SrAl2B2O7 (R32), on the lattice of BaAl2B2O7
functional: PBE0@PBE
computed band gap: 6.96 eV

Ge1 Hf2 O8 Sn1 (Immm, no. 71), under 2.5 GPa pressure
functional: HSE06@PBE
computed band gap: 3.89 eV